[r2SCAN+rVV10] arsenolite (As4O6) (Fd-3m, no. 227): crystal lattice energy = 132.9 kJ/mol